Computed values

Within LAK ΔSCF on r2SCAN geometries, an In atom (with a share of the trapped electrons; neighbours O at 2.15, 2.25, 2.50 and 2.52 Å; nearest metal Zn at 2.70 Å; 2.47 Å from the defect) at an O vacancy holding one H (charge -1; as H on metal; the missing O was bonded to 1 In, 1 Ga and 1 Zn; nearest metals Zn at 1.6 Å, Ga at 2.0 Å, In at 2.5 Å, Ga at 3.2 Å and Zn at 3.7 Å) in a-InGaZnO4 at a low density of 4.75 g/cm³ (remark: not checked against measurements; a learned potential made the glass; metals trap two of the electrons, and in HSE06 such forms are almost never as stable as charge +1; without the cell's charged background, about 0.2 eV higher per unit of positive charge) is found to have an In 3d core-level binding energy shift relative to the In average in the defect-free film of -0.44 eV.